Computed values

## amorphous Ta2O5 with 4.7 OH/nm², bis(ethylbenzene)molybdenum adsorbed, 1.27 nm² supercell
transition-state theory on HSE06-D3(BJ)//r²SCAN+rVV10 results
remark: not checked against measurements; crowded by its periodic images; one patch of a glass that a learned potential made; the slab has a lower form
activation energy of non-dissociative desorption at 250 °C (Arrhenius): 1.50 eV
log10 of the molecular desorption rate constant in s⁻¹ at 150 °C: 0.5
log10 of the molecular desorption rate constant in s⁻¹ at 250 °C: 4.0
log10 of the molecular desorption rate constant in s⁻¹ at 350 °C: 6.3
log10 of the molecular desorption rate constant in s⁻¹ at 450 °C: 7.9

## amorphous Si3N4 with 4.3 NH2 and 4.3 NH per nm², diethyl disulfide adsorbed, 1.16 nm² cell
transition-state theory on ωB97M-V//r²SCAN+rVV10 results
remark: not checked against measurements; one patch of a glass that a learned potential made; the slab has a lower form
activation energy of non-dissociative desorption at 250 °C (Arrhenius): 0.68 eV
log10 of the molecular desorption rate constant in s⁻¹ at 150 °C: 8.8
log10 of the molecular desorption rate constant in s⁻¹ at 250 °C: 10.4
log10 of the molecular desorption rate constant in s⁻¹ at 350 °C: 11.5
log10 of the molecular desorption rate constant in s⁻¹ at 450 °C: 12.2

## amorphous SiO2 with 4.1 OH/nm², hexamethyldisilazane adsorbed, 1.45 nm² supercell
transition-state theory on HSE06-D3(BJ)//r²SCAN+rVV10 results
remark: not checked against measurements; one patch of a glass that a learned potential made; the reference surface relaxed to a lower form; the slab has a lower form
activation energy of non-dissociative desorption at 250 °C (Arrhenius): 1.19 eV
log10 of the molecular desorption rate constant in s⁻¹ at 150 °C: 4.7
log10 of the molecular desorption rate constant in s⁻¹ at 250 °C: 7.4
log10 of the molecular desorption rate constant in s⁻¹ at 350 °C: 9.2
log10 of the molecular desorption rate constant in s⁻¹ at 450 °C: 10.5

## bare Ru(0001), HfCl4 adsorbed on a full inhibitor layer of methanesulfonic acid (bound by MeSO3H → CH3SO3* + ½ H2; 5.7 per nm²), 1.57 nm² cell
transition-state theory on rev-vdW-DF2//r²SCAN+rVV10 results
remark: not checked against measurements; with estimated vibrations
activation energy of non-dissociative desorption at 250 °C (Arrhenius): 1.31 eV
log10 of the molecular desorption rate constant in s⁻¹ at 150 °C: 1.3
log10 of the molecular desorption rate constant in s⁻¹ at 250 °C: 4.4
log10 of the molecular desorption rate constant in s⁻¹ at 350 °C: 6.4

## amorphous HfO2 with 6.7 OH/nm², (cyclopentadienyl)tris(dimethylamido)hafnium adsorbed on a full inhibitor layer of 3-hexyne (bound by hexyne + H* → C6H11*; 2.5 per nm²), 1.19 nm² supercell
transition-state theory on r²SCAN+rVV10 results
remark: not checked against measurements; one patch of a glass that a learned potential made; with estimated vibrations
activation energy of non-dissociative desorption at 250 °C (Arrhenius): 0.66 eV
log10 A (s⁻¹), molecular desorption, 250 °C: 19.1
log10 of the molecular desorption rate constant in s⁻¹ at 150 °C: 11.3
log10 of the molecular desorption rate constant in s⁻¹ at 250 °C: 12.8

## clean W(110), dicarbonyl(methylcyclopentadienyl)(nitrosyl)molybdenum adsorbed on a full inhibitor layer of (dimethylamino)trimethylsilane (bound by SiMe3(NMe2) → SiC5H14N* + ½ H2; 2.0 per nm²), less one molecule per cell,, 1.48 nm² supercell
transition-state theory on rev-vdW-DF2//r²SCAN+rVV10 results
remark: not checked against measurements; with estimated vibrations
activation energy of non-dissociative desorption at 250 °C (Arrhenius): 5.55 eV
log10 of the molecular desorption rate constant in s⁻¹ at 150 °C: -44.0
log10 of the molecular desorption rate constant in s⁻¹ at 250 °C: -31.4
log10 of the molecular desorption rate constant in s⁻¹ at 350 °C: -22.8

## clean TiN(100) surface, pentanenitrile adsorbed, 1.16 nm² supercell
transition-state theory on optB88-vdW//r²SCAN+rVV10 results
remark: not checked against measurements
activation energy of non-dissociative desorption at 250 °C (Arrhenius): 0.96 eV
log10 of the molecular desorption rate constant in s⁻¹ at 150 °C: 6.1
log10 of the molecular desorption rate constant in s⁻¹ at 250 °C: 8.3
log10 of the molecular desorption rate constant in s⁻¹ at 350 °C: 9.8
log10 of the molecular desorption rate constant in s⁻¹ at 450 °C: 10.8

## bare C54-TiSi2(001), tricarbonyl(trimethylenemethane)ruthenium adsorbed on a full inhibitor layer of bis(dimethylamino)dimethylsilane (bound by SiMe2(NMe2)2 → SiC4H12N* + C2H6N*; 1.3 per nm²), less one molecule per cell,, 1.57 nm² cell
transition-state theory on rev-vdW-DF2//r²SCAN+rVV10 results
remark: not checked against measurements; the slab has a lower form; with estimated vibrations
activation energy of non-dissociative desorption at 250 °C (Arrhenius): 1.84 eV
log10 of the molecular desorption rate constant in s⁻¹ at 150 °C: -2.7
log10 of the molecular desorption rate constant in s⁻¹ at 250 °C: 1.5
log10 of the molecular desorption rate constant in s⁻¹ at 350 °C: 4.3

## clean Cu(111), RuO4 adsorbed on a full inhibitor layer of pivalic acid (bound by tBuCOOH → C5H9O2* + ½ H2; 3.4 per nm²), 1.48 nm² supercell
transition-state theory on optB88-vdW//r²SCAN+rVV10 results
remark: not checked against measurements; the inhibitors move aside, over an unknown barrier; with estimated vibrations
activation energy of non-dissociative desorption at 250 °C (Arrhenius): 2.48 eV
log10 of the molecular desorption rate constant in s⁻¹ at 150 °C: -12.6
log10 of the molecular desorption rate constant in s⁻¹ at 250 °C: -6.9
log10 of the molecular desorption rate constant in s⁻¹ at 350 °C: -3.1

## amorphous Al2O3 with 7.2 OH per nm², bis(ethylcyclopentadienyl)ruthenium adsorbed on a full inhibitor layer of ethanol (bound by EtOH + OH* → C2H5O* + H2O; 5.4 per nm²), 1.11 nm² cell
transition-state theory on rev-vdW-DF2//r²SCAN+rVV10 results
remark: not checked against measurements; one patch of a glass that a learned potential made; the slab has a lower form; with estimated vibrations
activation energy of non-dissociative desorption at 250 °C (Arrhenius): 0.55 eV
log10 of the molecular desorption rate constant in s⁻¹ at 150 °C: 11.7
log10 of the molecular desorption rate constant in s⁻¹ at 250 °C: 12.9

## clean Mo(110), HfCl4 adsorbed on a full inhibitor layer of bis(dimethylamino)dimethylsilane (bound by SiMe2(NMe2)2 → SiC6H17N2* + ½ H2; 2.0 per nm²), less one molecule per cell,, 1.54 nm² supercell
transition-state theory on rev-vdW-DF2//r²SCAN+rVV10 results
remark: not checked against measurements; with estimated vibrations
activation energy of non-dissociative desorption at 250 °C (Arrhenius): 2.54 eV
log10 of the molecular desorption rate constant in s⁻¹ at 150 °C: -13.1
log10 of the molecular desorption rate constant in s⁻¹ at 250 °C: -7.3
log10 of the molecular desorption rate constant in s⁻¹ at 350 °C: -3.4

## amorphous WO3, OH coverage 4.1 nm⁻² (native WOx model), HfCl4 adsorbed, 1.46 nm² supercell
transition-state theory on optB88-vdW//r²SCAN+rVV10 results
remark: not checked against measurements; one patch of a glass that a learned potential made
activation energy of non-dissociative desorption at 250 °C (Arrhenius): 1.13 eV
log10 of the molecular desorption rate constant in s⁻¹ at 150 °C: 3.8
log10 of the molecular desorption rate constant in s⁻¹ at 250 °C: 6.4
log10 of the molecular desorption rate constant in s⁻¹ at 350 °C: 8.1
log10 of the molecular desorption rate constant in s⁻¹ at 450 °C: 9.4

## bare Pt(111), HfCl4 adsorbed on a full inhibitor layer of acetylacetone (enol) (bound by Hacac → C5H7O2* + ½ H2; 2.4 per nm²), less one molecule per cell,, 1.67 nm² cell
transition-state theory on r²SCAN+rVV10 results
remark: not checked against measurements; with estimated vibrations
activation energy of non-dissociative desorption at 250 °C (Arrhenius): 2.09 eV
log10 A (s⁻¹), molecular desorption, 250 °C: 17.2
log10 of the molecular desorption rate constant in s⁻¹ at 150 °C: -7.7
log10 of the molecular desorption rate constant in s⁻¹ at 250 °C: -2.9
log10 of the molecular desorption rate constant in s⁻¹ at 350 °C: 0.3

## amorphous TiO2 with 4.1 OH per nm², H2O adsorbed on a full inhibitor layer of trimethoxy(propyl)silane (bound by Si(nPr)(OMe)3 + H* → SiC5H13O2* + CH4O; 2.0 per nm²), 1.46 nm² cell
transition-state theory on ωB97M-V//r²SCAN+rVV10 results
remark: r2SCAN+rVV10 missed its lab check on layers' densities and losses; one patch of a glass that a learned potential made; the reference surface relaxed to a lower form
activation energy of non-dissociative desorption at 250 °C (Arrhenius): 0.78 eV
log10 of the molecular desorption rate constant in s⁻¹ at 150 °C: 6.9
log10 of the molecular desorption rate constant in s⁻¹ at 250 °C: 8.7
log10 of the molecular desorption rate constant in s⁻¹ at 350 °C: 9.9
log10 of the molecular desorption rate constant in s⁻¹ at 450 °C: 10.7

## monoclinic ZrO2(-111), hydroxylated (4.5 bridging OH per nm²), tricarbonyl(trimethylenemethane)ruthenium adsorbed on a full inhibitor layer of acetic acid (bound by AcOH + OH* → C2H3O2* + H2O; 4.5 per nm²), less one molecule per cell,, 1.33 nm² supercell
transition-state theory on r²SCAN+rVV10 results
remark: not checked against measurements; with estimated vibrations
activation energy of non-dissociative desorption at 250 °C (Arrhenius): 0.80 eV
log10 A (s⁻¹), molecular desorption, 250 °C: 17.6
log10 of the molecular desorption rate constant in s⁻¹ at 150 °C: 8.0
log10 of the molecular desorption rate constant in s⁻¹ at 250 °C: 9.9
log10 of the molecular desorption rate constant in s⁻¹ at 350 °C: 11.1